LAK on r2SCAN geometries predicts that an O atom (bonded to 1 In, 1 Ga and 1 Zn; 3.89 Å from the defect) at interstitial H (charge -1; as H on metal; nearest metals Zn at 1.7 Å, In at 1.8 Å, Zn at 2.9 Å, Ga at 3.2 Å and In at 3.4 Å) in amorphous InGaZnO4 (cooled at 270 K/ps) (remark: such values missed their lab check; a learned potential made the glass; usually not the lowest form at this charge; includes a lasting rearrangement of the glass; the sign means little, as η is near 1) has a ¹⁷O NMR quadrupolar coupling parameter C_Q of -4.65 MHz.